According to DFT-r2SCAN, CoFe<sub>2</sub>CrP<sub>2</sub> (No. 26) has a resistivity times mean free path along worst axis of 106 ×10⁻¹⁶ Ω m².